Within r2SCAN, Ca$_6$GaSi$_2$ [#71] is found to have a N(E$_F$) of 0.51 per eV per atom.
Within r2SCAN, Y3RuGe2 [Pnma] is found to have a mean Bader effective charge Q$_B$ of Y of 1.58 e, a mean Bader effective charge Q$_B$ of Ru of -1.46 e and a mean Bader effective charge Q$_B$ of Ge of -1.63 e.
Mg$_3$AuGa$_3$ [#12] was studied in r2SCAN, where its resistivity × MFP, worst axis equals 25.9 ×10⁻¹⁶ Ω m².
Within r2SCAN+U, LiMnGe2O6 [C2/c] is found to have a hull distance of 26 meV/atom and a mass per unit volume of 4.47 g/cm^3.
Within r2SCAN, Sc$_3$ON$_2$ [#71] is found to have a N(E$_F$) of 0.20 per eV per atom.
Rh$_2$AgB [#166] was studied in r2SCAN, where its electric field gradient V$_{zz}$ at Rh equals -0.37 ×10²¹ V/m², its asymmetry parameter of the electric field gradient at Rh equals 0.00, its electric field gradient V$_{zz}$ at Ag equals -1.25 ×10²¹ V/m², its asymmetry parameter of the electric field gradient at Ag equals 0.00, its electric field gradient V$_{zz}$ at B equals -0.38 ×10²¹ V/m² and its asymmetry parameter of the electric field gradient at B equals 0.00.
KSb(NO$_3$)F$_3$ [#61] was studied in r2SCAN, where its ΔE(VB1–VB2) equals 0.00 eV.
K2SeBr6 [P4/mnc] was studied in r2SCAN+rVV10, where its mean atoms-in-molecules (AIM) basin volume for K equals 22.4 Å3, its mean atoms-in-molecules (AIM) basin volume for Se equals 15.6 Å3 and its mean atoms-in-molecules (AIM) basin volume for Br equals 35.9 Å3.